Crystal & Symmetry & System & Theory & Remark & Result \\
\hline
rearranged form of amorphous SiO2 with F & - & recoil ejection of SiF from the surface, kick along the outward normal to the group SiF as a whole, which has 3 Si-O bonds to the surface and whose Si lies 1.22 Å below the highest atom, 1.45 nm² cell at 0 K, one trajectory after a recoil of 23.14 eV, the departing fragment being the kicked atoms with any ligands that hung on them, less any that have broken away & r2SCAN molecular dynamics & a learned potential made the glass & M$_{frag}$ (atomic spheres) at 72.21 fs 0.34 μ_B; M$_{frag}$ (atomic spheres) at 102.9 fs 0.24 μ_B; M$_{frag}$ (atomic spheres) at 136.59 fs 0.37 μ_B \\
monoclinic HfO2 & P21/c & vanadium (V, which isn't a vacancy) on Hf's site, charge -1, spin 1, about C1 symmetry, nucleus: V with 7 O at 2.02 to 2.30 Å, part of the defect and with the most spin & r2SCAN on HSE06 geometries & transition-metal guests' couplings missed their lab check; the orbital term is left out, and may be large & Fermi contact contribution to the ⁵¹V hyperfine coupling -113 MHz; ⁵¹V anisotropic hyperfine coupling constant b (A$_∥$ = A$_{iso}$ + 2b) 21.1 MHz \\